Relaxed structures from a DFT study of interstitial B at the C core of the 90° Shockley partial in SiC (F-43m)

They can include metastable forms and reference structures, such as a clean host or a free molecule. Learned potentials proposed many of the starting structures, and made any amorphous part.

The defect in the dipole's cell (BC288Si288, net moment 1 μB), relaxed in r2SCAN:
577
Lattice="15.0888 -15.1411 0.0158 16.9147 15.1411 -0.0209 0 0 12.3218" pbc="T T T"
C 8.44 -7.887 0.013
C 13.82 -7.886 0.007
C 19.136 -7.867 0.006
Si 15.604 -7.255 0.009
Si 20.904 -7.252 0.006
C 15.636 -5.368 0.01
C 20.924 -5.377 0.012
Si 22.699 -4.787 0.029
Si 6.602 -4.696 0.009
Si 12.086 -4.718 0.003
Si 17.418 -4.737 0.011
C 22.75 -2.892 0.035
C 27.866 -2.924 0.004
C 6.526 -2.804 0.005
C 12.187 -2.827 0.004
C 17.512 -2.85 0.014
Si 2.882 -2.196 0.008
Si 14.022 -2.202 0.009
Si 19.292 -2.219 0.021
C 2.624 -0.308 0.03
C 14.277 -0.318 0.01
C 19.5 -0.329 0.016
Si 0.823 0.321 0.001
Si 16.069 0.32 0.005
Si 21.282 0.302 0.041
Si 6.053 0.362 0.016
C 16.269 2.209 0.006
C 21.644 2.167 0.004
C 27.272 2.155 -0.001
C 11.068 2.346 -0.004
Si 18.066 2.844 0.007
Si 12.822 2.895 0.004
C 18.151 4.735 0.005
C 23.543 4.669 0.021
C 12.867 4.762 0.008
Si 25.346 5.327 0.001
Si 14.63 5.374 0.005
Si 19.945 5.36 0.008
C 9.341 7.247 -0.002
C 14.639 7.253 0.004
C 19.966 7.256 0.001
Si 11.108 7.849 0.018
Si 16.403 7.886 -0.001
Si 21.756 7.886 0.003
C 11.089 9.714 0.043
C 16.368 9.773 -0.008
C 21.733 9.788 -0.007
Si 12.839 10.348 0.002
Si 18.133 10.408 -0.011
Si 14.493 12.902 -0.019
Si 10.909 0.499 0.142
Si 23.522 2.741 0.063
Si 24.53 -2.327 0.151
C 25.073 -0.497 0.577
Si 8.811 0.505 1.168
C 26.612 -0.498 1.305
C 13.06 -12.936 1.542
Si 14.821 -12.293 1.547
C 14.74 -10.406 1.547
C 20.031 -10.365 1.532
Si 11.131 -9.804 1.549
Si 16.507 -9.77 1.548
C 11.128 -7.89 1.545
C 16.49 -7.885 1.548
C 21.776 -7.878 1.541
Si 12.927 -7.255 1.549
Si 18.259 -7.249 1.548
C 18.286 -5.368 1.549
C 7.549 -5.3 1.545
Si 9.366 -4.663 1.508
C 9.407 -2.735 1.45
Si 26.977 -2.334 1.544
Si 11.332 -2.154 1.53
C 22.132 -0.377 1.513
Si 30.207 0.313 1.514
C 3.263 2.229 1.532
C 13.642 2.217 1.547
C 18.937 2.206 1.55
C 8.446 2.321 1.468
Si 26.27 2.729 1.545
Si 15.419 2.848 1.549
Si 4.984 2.906 1.517
Si 10.198 2.947 1.528
C 15.494 4.735 1.546
C 26.241 4.664 1.534
C 10.219 4.797 1.541
Si 6.697 5.404 1.51
Si 11.99 5.378 1.546
Si 17.273 5.369 1.545
C 22.667 7.25 1.545
C 17.292 7.26 1.54
Si 13.752 7.868 1.545
Si 19.072 7.892 1.54
C 13.722 9.744 1.544
C 19.044 9.788 1.533
Si 15.472 10.391 1.533
Si 20.824 10.431 1.532
C 15.386 12.276 1.52
Si 17.123 12.929 1.521
C 16.91 14.82 1.519
Si 23.546 -7.292 1.553
Si 7.544 -7.232 1.556
C 12.96 -5.356 1.55
C 23.543 -5.442 1.562
Si 20.058 -4.752 1.553
Si 25.295 -4.84 1.618
Si 14.764 -4.732 1.552
C 20.136 -2.867 1.55
C 3.83 -2.813 1.552
C 14.863 -2.841 1.557
Si 21.905 -2.269 1.566
Si 16.672 -2.206 1.556
Si 5.614 -2.144 1.567
C 5.341 -0.256 1.613
C 11.748 -0.301 1.594
C 16.883 -0.318 1.557
Si 3.488 0.344 1.562
Si 13.49 0.325 1.567
Si 18.678 0.318 1.552
C 24.374 2.103 1.643
Si 20.768 2.826 1.559
C 20.838 4.721 1.551
Si 22.649 5.328 1.564
C 11.992 7.241 1.555
C 25.268 -2.992 1.697
Si 23.901 0.236 1.837
C 9.087 -0.277 2.894
Si 27.427 0.267 2.943
Si 8.599 -2.105 3.023
C 29.299 -0.338 3
Si 7.578 2.949 3.017
C 7.579 4.805 3.045
Si 14.478 12.914 3.047
C 15.72 -12.926 3.086
Si 17.469 -12.284 3.092
C 12.052 -10.422 3.085
C 17.397 -10.401 3.087
Si 13.836 -9.781 3.086
Si 19.15 -9.758 3.083
C 8.441 -7.885 3.093
C 13.822 -7.888 3.087
C 19.131 -7.885 3.086
Si 15.606 -7.255 3.087
Si 20.893 -7.271 3.084
Si 10.235 -7.231 3.083
C 15.641 -5.367 3.089
C 20.901 -5.413 3.09
C 10.254 -5.305 3.071
Si 22.666 -4.844 3.095
Si 12.077 -4.706 3.09
Si 17.426 -4.734 3.09
Si 6.654 -4.638 3.092
C 22.673 -3.016 3.092
C 27.86 -2.908 3.087
C 12.156 -2.808 3.102
C 17.526 -2.848 3.091
C 6.647 -2.67 3.091
Si 2.875 -2.198 3.087
Si 14.013 -2.194 3.1
Si 19.312 -2.22 3.091
C 2.634 -0.307 3.087
C 14.275 -0.311 3.127
C 19.526 -0.331 3.08
Si 0.838 0.324 3.07
Si 10.859 0.346 3.095
Si 16.072 0.323 3.11
Si 21.322 0.276 3.051
C 11.011 2.238 3.064
C 16.273 2.213 3.091
C 21.648 2.163 3.106
C 27.248 2.163 3.052
C 5.822 2.354 3.069
Si 18.071 2.849 3.09
Si 29.039 2.822 3.054
Si 12.787 2.851 3.081
C 12.846 4.732 3.085
C 18.154 4.741 3.086
C 23.544 4.681 3.122
Si 25.35 5.329 3.082
Si 9.342 5.4 3.076
Si 14.619 5.36 3.085
Si 19.95 5.366 3.089
C 14.632 7.241 3.084
C 9.339 7.255 3.084
C 19.976 7.269 3.081
Si 11.11 7.843 3.098
Si 16.399 7.88 3.08
Si 21.771 7.906 3.082
C 11.096 9.697 3.119
C 16.367 9.768 3.073
C 21.764 9.829 3.072
Si 12.835 10.352 3.086
Si 18.13 10.406 3.071
C 18.035 12.295 3.061
Si 24.357 -2.35 3.249
Si 6.017 0.503 3.216
Si 23.525 2.759 3.176
C 23.852 -0.516 3.696
Si 8.106 0.512 4.253
C 22.313 -0.497 4.418
C 26.762 -0.382 4.513
C 13.043 -12.939 4.615
Si 14.814 -12.299 4.624
C 14.736 -10.409 4.627
C 20.03 -10.361 4.632
Si 11.151 -9.779 4.625
Si 16.505 -9.772 4.628
C 11.139 -7.874 4.622
C 16.488 -7.887 4.628
C 21.777 -7.876 4.625
Si 18.257 -7.251 4.626
Si 23.546 -7.281 4.64
Si 7.543 -7.231 4.634
Si 12.935 -7.248 4.625
C 12.969 -5.354 4.625
C 18.285 -5.373 4.63
C 23.545 -5.424 4.646
C 7.549 -5.302 4.631
Si 20.057 -4.762 4.629
Si 9.364 -4.664 4.623
Si 14.772 -4.73 4.629
C 20.135 -2.887 4.631
C 3.813 -2.832 4.621
C 14.88 -2.843 4.632
C 9.399 -2.736 4.621
Si 21.905 -2.324 4.617
Si 26.972 -2.276 4.611
Si 16.69 -2.204 4.632
Si 5.579 -2.145 4.628
C 16.927 -0.318 4.636
Si 3.426 0.336 4.646
Si 18.728 0.319 4.624
Si 30.168 0.309 4.562
C 3.256 2.23 4.622
C 13.629 2.221 4.628
C 18.941 2.209 4.629
C 8.436 2.323 4.552
Si 15.414 2.848 4.627
Si 20.765 2.827 4.629
Si 26.343 2.81 4.624
Si 4.98 2.912 4.621
Si 10.192 2.902 4.602
C 15.49 4.736 4.626
C 20.837 4.726 4.63
C 26.28 4.712 4.615
C 10.214 4.769 4.612
Si 22.644 5.346 4.642
Si 6.698 5.404 4.597
Si 11.984 5.366 4.626
Si 17.271 5.367 4.625
C 11.99 7.23 4.633
C 17.29 7.257 4.621
C 22.664 7.26 4.626
Si 13.751 7.862 4.624
Si 19.07 7.889 4.62
C 13.724 9.737 4.619
C 19.04 9.781 4.612
Si 15.47 10.393 4.61
Si 20.819 10.421 4.611
C 15.381 12.284 4.593
Si 17.121 12.931 4.596
C 16.901 14.824 4.579
Si 25.306 -4.833 4.671
C 25.288 -2.981 4.711
Si 11.289 -2.155 4.656
C 5.168 -0.283 4.682
C 11.562 -0.27 4.701
Si 13.42 0.339 4.658
C 24.56 2.141 4.721
Si 25.014 0.257 4.891
C 7.826 -0.283 5.962
C 27.861 -2.924 6.146
Si 8.32 -2.138 6.095
C 19.633 -0.334 6.121
C 29.375 -0.341 6.115
Si 21.509 0.269 6.068
Si 27.584 0.262 6.055
C 21.687 2.166 6.144
C 5.874 2.258 6.146
Si 29.05 2.831 6.146
Si 7.587 2.937 6.105
C 7.578 4.794 6.131
C 18.037 12.298 6.141
Si 14.484 12.905 6.131
C 15.712 -12.926 6.167
Si 17.461 -12.283 6.171
C 12.056 -10.415 6.167
C 17.396 -10.396 6.169
Si 13.839 -9.777 6.169
Si 19.148 -9.739 6.165
C 8.443 -7.881 6.174
C 13.823 -7.883 6.168
C 19.137 -7.865 6.167
Si 15.608 -7.253 6.169
Si 10.241 -7.239 6.163
Si 20.905 -7.249 6.165
C 15.643 -5.364 6.171
C 20.928 -5.374 6.173
C 10.27 -5.329 6.151
Si 22.699 -4.78 6.186
Si 6.602 -4.695 6.171
Si 12.088 -4.716 6.165
Si 17.43 -4.732 6.17
C 22.759 -2.891 6.19
C 6.526 -2.804 6.166
C 12.19 -2.825 6.165
C 17.537 -2.843 6.172
Si 2.881 -2.195 6.169
Si 14.026 -2.199 6.169
Si 19.334 -2.217 6.165
C 2.623 -0.308 6.191
C 14.282 -0.315 6.171
Si 0.821 0.322 6.16
Si 16.077 0.324 6.162
Si 6.053 0.362 6.178
C 16.271 2.213 6.167
C 27.273 2.156 6.151
C 11.067 2.347 6.158
Si 18.071 2.846 6.164
Si 23.541 2.771 6.201
Si 12.82 2.897 6.166
C 18.152 4.737 6.167
C 23.55 4.688 6.18
C 12.866 4.764 6.169
Si 25.353 5.336 6.158
Si 9.343 5.389 6.151
Si 14.628 5.376 6.167
Si 19.947 5.36 6.167
C 9.339 7.246 6.162
C 14.638 7.254 6.166
C 19.967 7.256 6.163
Si 11.109 7.841 6.173
Si 16.402 7.887 6.16
Si 21.756 7.888 6.165
C 11.092 9.7 6.189
C 16.368 9.774 6.153
C 21.733 9.789 6.155
Si 12.837 10.347 6.154
Si 18.132 10.409 6.151
Si 24.537 -2.335 6.292
Si 10.907 0.5 6.305
C 25.091 -0.516 6.662
Si 8.811 0.506 7.331
C 26.612 -0.505 7.441
C 9.408 -2.734 7.611
C 8.446 2.321 7.63
C 13.057 -12.936 7.7
Si 14.819 -12.294 7.707
C 14.74 -10.406 7.708
C 20.031 -10.363 7.693
Si 11.135 -9.801 7.708
Si 16.508 -9.769 7.709
C 11.13 -7.887 7.706
C 16.492 -7.883 7.709
C 21.775 -7.875 7.703
Si 12.93 -7.253 7.709
Si 23.544 -7.287 7.716
Si 7.545 -7.231 7.717
Si 18.262 -7.246 7.708
C 12.963 -5.354 7.71
C 18.293 -5.364 7.711
C 23.542 -5.433 7.726
C 7.55 -5.299 7.707
Si 9.367 -4.662 7.67
Si 14.768 -4.73 7.711
Si 20.067 -4.744 7.713
C 20.158 -2.858 7.714
C 3.829 -2.813 7.714
C 14.872 -2.839 7.714
Si 21.933 -2.253 7.721
Si 26.989 -2.338 7.687
Si 11.334 -2.153 7.691
Si 16.685 -2.205 7.708
Si 5.614 -2.144 7.728
C 22.199 -0.356 7.69
C 16.918 -0.318 7.695
Si 3.487 0.345 7.723
Si 13.491 0.327 7.726
Si 18.731 0.314 7.662
Si 30.19 0.311 7.66
C 3.263 2.23 7.693
C 13.643 2.219 7.707
C 18.954 2.201 7.698
Si 26.282 2.736 7.695
Si 15.42 2.849 7.708
Si 20.784 2.817 7.696
Si 4.984 2.907 7.678
Si 10.198 2.947 7.69
C 15.494 4.737 7.707
C 20.846 4.715 7.705
C 26.248 4.668 7.693
C 10.218 4.797 7.703
Si 22.653 5.331 7.721
Si 6.696 5.407 7.672
Si 11.989 5.378 7.708
Si 17.273 5.369 7.706
C 11.991 7.242 7.716
C 17.291 7.26 7.702
C 22.668 7.251 7.707
Si 13.75 7.87 7.706
Si 19.072 7.892 7.701
C 13.719 9.748 7.702
C 19.044 9.788 7.694
Si 15.469 10.393 7.692
Si 20.824 10.43 7.694
C 15.38 12.279 7.675
Si 17.119 12.93 7.678
C 16.899 14.821 7.673
Si 25.307 -4.866 7.76
C 25.298 -3.034 7.814
C 5.34 -0.256 7.774
C 11.749 -0.3 7.754
C 24.391 2.123 7.783
Si 24.007 0.269 7.881
C 9.088 -0.277 9.056
Si 27.436 0.26 9.105
C 15.718 -12.926 9.246
C 12.051 -10.425 9.246
C 17.397 -10.399 9.248
Si 13.836 -9.782 9.247
Si 19.152 -9.755 9.244
C 13.822 -7.889 9.248
C 19.134 -7.88 9.248
Si 15.606 -7.256 9.248
Si 20.898 -7.262 9.246
Si 10.236 -7.231 9.243
C 15.641 -5.368 9.249
C 10.255 -5.305 9.232
Si 12.078 -4.706 9.249
Si 17.424 -4.736 9.25
C 27.861 -2.905 9.248
C 17.523 -2.85 9.249
Si 2.873 -2.198 9.247
Si 19.305 -2.227 9.244
Si 8.6 -2.105 9.184
C 2.63 -0.307 9.246
C 19.505 -0.336 9.226
C 29.303 -0.338 9.159
Si 0.832 0.323 9.226
Si 21.261 0.316 9.17
C 11.012 2.238 9.224
C 16.279 2.21 9.245
C 27.246 2.158 9.212
C 5.822 2.354 9.23
Si 18.077 2.842 9.242
Si 29.04 2.818 9.214
Si 12.787 2.852 9.242
Si 7.577 2.951 9.178
C 12.846 4.734 9.247
C 18.157 4.736 9.243
C 7.579 4.806 9.206
Si 25.353 5.329 9.24
Si 9.342 5.402 9.238
Si 14.618 5.361 9.246
Si 19.953 5.361 9.245
C 14.631 7.243 9.245
C 9.339 7.258 9.246
C 19.977 7.265 9.24
Si 16.398 7.881 9.241
Si 21.772 7.904 9.243
C 16.364 9.769 9.233
C 21.764 9.827 9.234
Si 12.835 10.354 9.247
Si 18.129 10.406 9.231
C 18.032 12.295 9.22
Si 14.481 12.914 9.206
Si 17.468 -12.284 9.252
C 8.442 -7.887 9.254
C 20.909 -5.396 9.255
Si 22.674 -4.819 9.262
Si 6.653 -4.639 9.253
C 22.705 -2.957 9.276
C 12.158 -2.808 9.26
C 6.647 -2.671 9.252
Si 24.461 -2.413 9.349
Si 14.016 -2.194 9.256
C 14.284 -0.311 9.278
Si 10.86 0.346 9.256
Si 16.085 0.321 9.253
C 21.646 2.168 9.27
Si 23.53 2.757 9.324
C 23.547 4.675 9.282
Si 11.111 7.844 9.262
C 11.096 9.698 9.282
Si 6.017 0.504 9.376
C 24.392 -0.535 9.542
B 23.204 -0.387 10.28
Si 8.106 0.512 10.413
C 26.863 -0.383 10.732
Si 30.172 0.307 10.725
C 8.437 2.323 10.713
C 16.902 14.823 10.74
C 13.041 -12.942 10.778
Si 14.813 -12.301 10.786
C 14.735 -10.411 10.788
C 20.03 -10.359 10.793
Si 11.152 -9.781 10.787
Si 16.504 -9.774 10.789
C 11.138 -7.877 10.783
C 16.485 -7.889 10.789
C 21.779 -7.872 10.786
Si 18.254 -7.255 10.788
Si 23.547 -7.277 10.8
Si 7.543 -7.235 10.795
Si 12.933 -7.25 10.786
C 12.966 -5.356 10.785
C 18.276 -5.379 10.792
C 23.549 -5.415 10.809
C 7.549 -5.304 10.792
Si 20.043 -4.772 10.795
Si 25.312 -4.83 10.842
Si 9.363 -4.666 10.784
Si 14.768 -4.733 10.789
C 20.099 -2.9 10.8
C 3.811 -2.832 10.781
C 14.873 -2.846 10.79
C 9.4 -2.737 10.781
Si 21.855 -2.365 10.819
Si 26.999 -2.28 10.791
Si 11.29 -2.156 10.815
Si 16.679 -2.208 10.79
Si 5.579 -2.145 10.788
C 21.909 -0.461 10.806
C 5.167 -0.283 10.842
C 16.91 -0.323 10.79
Si 3.424 0.336 10.805
Si 13.426 0.337 10.813
Si 18.694 0.318 10.788
C 3.256 2.23 10.782
C 13.632 2.219 10.786
C 18.935 2.205 10.788
Si 15.418 2.844 10.784
Si 20.752 2.829 10.796
Si 26.352 2.815 10.786
Si 4.98 2.913 10.782
Si 10.193 2.902 10.762
C 15.492 4.733 10.785
C 20.835 4.724 10.791
C 26.278 4.709 10.778
C 10.215 4.769 10.772
Si 22.643 5.337 10.806
Si 6.699 5.406 10.757
Si 11.984 5.368 10.789
Si 17.273 5.364 10.783
C 11.989 7.235 10.798
C 17.29 7.255 10.78
C 22.664 7.254 10.787
Si 13.751 7.864 10.786
Si 19.07 7.887 10.78
C 13.722 9.74 10.782
C 19.04 9.78 10.771
Si 15.469 10.394 10.772
Si 20.818 10.421 10.772
C 15.379 12.285 10.756
Si 17.121 12.931 10.758
C 25.302 -2.97 10.885
C 11.566 -0.271 10.859
C 24.555 2.122 10.883
Si 25.169 0.299 11.11
C 7.825 -0.283 12.122
C 15.712 -12.927 12.329
Si 17.461 -12.284 12.332
C 12.055 -10.416 12.329
C 17.396 -10.397 12.33
Si 13.838 -9.778 12.33
Si 19.148 -9.74 12.326
Si 10.239 -7.243 12.324
C 10.268 -5.332 12.312
Si 8.32 -2.138 12.255
C 29.408 -0.344 12.296
Si 27.637 0.265 12.266
C 5.874 2.258 12.306
Si 29.053 2.833 12.311
Si 7.587 2.937 12.265
C 7.578 4.794 12.291
Si 9.344 5.389 12.311
C 18.038 12.298 12.303
